Formula  System  Theory  Remark  Relative energy with respect to the ferroelectric Pca2_1 film [meV per formula unit]
monoclinic Hf0.5Zr0.5O2, space group P21/c, doped with lutetium (6.25% of cation sites) and containing 1.56% compensating oxygen vacancies  epitaxially strained to the (001) plane of the polar phase at +2% biaxial strain, in its own lowest-energy orientation, single Hf15Zr15Lu2O63 SQS  PBEsol  not checked against measurements  -80.6
HfO2:Gd (Pca2₁, 6.25% cation-site substitution, 1.56% of O sites vacant for charge balance)  epitaxially strained to the (001) plane of the polar phase at -3% biaxial strain, in its own lowest-energy orientation, single Hf30Gd2O63 SQS  r²SCAN  not checked against measurements  -61.0
t-Hf0.5Zr0.5O2:Sr (P42/nmc) with 6.25% Sr on the cation sublattice and 3.12% charge-compensating V_O on the O sublattice  epitaxially strained to the (111) plane of the polar phase at -2% biaxial strain, in its own lowest-energy orientation, single Hf15Zr15Sr2O62 SQS  PBEsol  the same calculation in r2SCAN+rVV10 missed its lab check; the tetragonal cell is distorted, and is tetragonal only on average  -36.5
monoclinic HfO2, space group P21/c, doped with aluminum (12.5% of cation sites) and containing 3.12% compensating oxygen vacancies  epitaxially strained to the (111) plane of the polar phase at -2% biaxial strain, in its own lowest-energy orientation, single Hf28Al4O62 SQS  LDA  not checked against measurements; a more distorted form of the stress-free polar phase is lower  -45.1
HfO2:N in the monoclinic P21/c phase, N on 3.12% of the anion sublattice, compensating V_O on 1.56% of sites  coherent with the polar phase's (111) plane at +2% biaxial strain, in its own energetically preferred orientation, Hf32O61N2 simulation cell  r²SCAN+rVV10  not checked against measurements  -17.1
HfO2:Mg (Pca2₁, 6.25% cation-site substitution, 3.12% of O sites vacant for charge balance)  epitaxially strained to the (111) plane of the polar phase at -2% biaxial strain, in its own lowest-energy orientation, single Hf30Mg2O62 SQS  PBEsol  not checked against measurements  0.0
polar orthorhombic (Pca21) ZrO2 with La on 6.25% of the cation sites and Nb on 6.25% of the cation sites  clamped to the polar phase's (001) plane at 0% biaxial strain, in its own lowest orientation, one quasi-random Zr28La2Nb2O64 cell  LDA  not checked against measurements  0.0
Ga:Hf0.5Zr0.5O2 in the antipolar Pbca phase, 12.5 cation% Ga, with compensating V_O on 3.12% of O sites  epitaxially strained to the (111) plane of the polar phase at 0% biaxial strain, in its own lowest-energy orientation, single Hf14Zr14Ga4O62 SQS  PBEsol  not checked against measurements  21.3